Formula  Space group  System  Functional  Remark  Donor depth below Ec [eV]  Acceptor ionization energy [eV]  Depth of the deepest CTL from the closest band edge [eV]  Formation energy of H_i⁺ at the VBM [eV]
Se48S7  C2, #5  hydrogen interstitial defect  r2SCAN+rVV10, against HSE06's band edges  relaxed again to an a axis 13% shorter than its try's  1.31  0.86  0.85  0.85